Computed values

* tetragonal Zr₂OsCu intermetallic (P4/mmm, no. 123), +1.6% uniaxial strain along [110]: DFT (PBE) strain energy per atom 2.202 meV per atom, uniaxial stress (+ tensile, − compressive) 2.585 GPa